Calculated properties

compound	space group	system	theory	remark	formation energy [eV]
Ca2MgZnBi4	I-4m2	neutral Zn-on-Bi antisite (4-fold site), 32-atom cell, from the pure elements	SevenNet-l3i5 (machine-learned potential)	-	0.59
Co5RuWNb	No. 25	neutral V(Nb) defect, 32-atom supercell, referenced to the pure elements	TM	doubtful: it includes the strain energy of another functional's geometry	4.51
ScKSeTe	No. 160	neutral Te(Se) defect, 28-atom supercell, referenced to the pure elements	SevenNet-l3i5 (machine-learned potential)	-	0.77
ordered In0.25Al0.75P0.25As0.75	No. 25	neutral As(P) defect, 32-atom supercell, referenced to the pure elements	PET-MAD-S 1.6+D3(BJ) (machine-learned potential)	-	0.17
AlPtTi	No. 194	neutral Al(Ti) defect, 36-atom supercell, referenced to the pure elements	DFT (PBEsol)	-	0.53
NiNa2H4	No. 139	neutral Li(i) defect, 35-atom supercell, referenced to the pure elements	SevenNet-0 (machine-learned potential)	-	0.06
InRhIrZr	No. 119	neutral V(Rh) defect, 32-atom supercell, referenced to the pure elements	DFT (PBEsol)	-	1.78
Au6La5Ca	No. 12	neutral V(Au) defect (next to 6 Au, 2 Ca and 6 La), 24-atom supercell, referenced to the pure elements	AM05	doubtful: it includes the strain energy of another functional's geometry	1.91
ordered Mg0.25Cd0.75Se	No. 156	neutral V(Cd) defect (site 3 of 3), 32-atom supercell, referenced to the pure elements	DFT (LDA)	doubtful: it includes the strain energy of another functional's geometry	3.61
SnGa2Ag9	No. 123	neutral V(Ag) defect (site 2 of 4), 24-atom supercell, referenced to the pure elements	DFT (LDA)	doubtful: it includes the strain energy of another functional's geometry	1.02
Cd5Zn2Se3Te4	R3m	neutral Cd vacancy (site 1 of 5), 42-atom cell, from the pure elements	AM05	doubtful: it includes the strain energy of another functional's geometry	3.21
RuLaBa2O6	No. 148	neutral La(Ba) defect, 30-atom supercell, referenced to the pure elements	DFT (r2SCAN)	not the ground state	-1.22
GaSc3N	No. 221	neutral Ga(N) defect, 35-atom supercell, referenced to the pure elements	PET-OMAD-S (machine-learned potential)	-	7.90
BiInNi2	No. 187	neutral In(Bi) defect (site 1 of 2), 36-atom supercell, referenced to the pure elements	vdW-DF3-opt1	doubtful: it includes the strain energy of another functional's geometry	-0.41
Ga2Co3Mn	No. 65	neutral Ga(Mn) defect, 24-atom supercell, referenced to the pure elements	DFT (PBEsol)	-	-0.66
ZnIr7	No. 225	neutral C(i) defect, 32-atom host supercell, Ir-rich regime	SCAN+rVV10	doubtful: it includes the strain energy of another functional's geometry	1.43
Al5Ag2	No. 139	neutral N(i) defect, 35-atom host supercell, Ag-rich regime	DFT (PBEsol)	-	-1.10
Nb2W2S5Se3	Cm	neutral Se vacancy (site 3 of 3), 24-atom cell, from the pure elements	hybrid DFT (HSE06)	doubtful: it includes the strain energy of another functional's geometry	3.42
ordered Y3In0.75Al0.25	No. 123	neutral V(In) defect (site 1 of 2), 32-atom supercell, referenced to the pure elements	mBEEF	doubtful: it includes the strain energy of another functional's geometry	3.99
ordered In0.5Ga1.5NSb	No. 160	neutral Sb(In) defect, 32-atom supercell, referenced to the pure elements	DFT (PBEsol)	-	1.35
Ba2ZrTiO6	Fm-3m	neutral Ba-on-Ti antisite, 40-atom cell, from the pure elements	mBEEF	doubtful: it includes the strain energy of another functional's geometry	10.08
TiTaNb	P3m1	neutral Ta vacancy, 27-atom cell, from the pure elements	SevenNet-0 (machine-learned potential)	-	2.26
ordered Sn0.5Ge0.0625Si0.4375	No. 81	neutral V(Sn) defect (site 4 of 4), 32-atom supercell, referenced to the pure elements	DFT (r2SCAN)	-	1.96
ordered Zr0.625Ti0.375N	No. 35	neutral V(N) defect (site 2 of 4), 32-atom supercell, referenced to the pure elements	hybrid DFT (HSE06)	doubtful: it includes the strain energy of another functional's geometry	2.83
ordered W0.375Mo0.625	No. 229	neutral V(Mo) defect (next to 2 Mo and 6 W), 32-atom host supercell, W-rich regime	r2SCAN+SOC	doubtful: it includes the strain energy of another functional's geometry	3.43
ZnSnSe2	No. 186	neutral V(Se) defect (next to 3 Sn), 32-atom supercell, referenced to the pure elements	DFT (LDA)	doubtful: it includes the strain energy of another functional's geometry	1.47
AgY2Ge2	No. 127	neutral Ag(Y) defect, 30-atom supercell, referenced to the pure elements	DFT (PBEsol)	doubtful	2.99
ordered Sc0.5Al0.5N	No. 99	neutral Al(Sc) defect (site 1 of 3), 48-atom supercell, referenced to the pure elements	DFT (r2SCAN)	-	1.22
CsKNa2Te2	P4mm	neutral Ne interstitial, 24-atom cell, from the pure elements	SCAN+rVV10	doubtful: it includes the strain energy of another functional's geometry	0.16
rutile hafnium dioxide	No. 136	neutral V(Hf) defect, 24-atom host supercell, Hf-rich regime	DFT (r2SCAN)	doubtful: two programs disagree under PBEsol	18.79
TcLiF6	No. 225	neutral H(i) defect, 32-atom supercell, referenced to the pure elements	r2SCAN+rVV10	doubtful: a missing or small moment may come from starting with too little spin, or none	2.99
OsNbSb	No. 216	neutral Os(i) defect, 24-atom supercell, referenced to the pure elements	DFT (PBEsol)	doubtful	2.89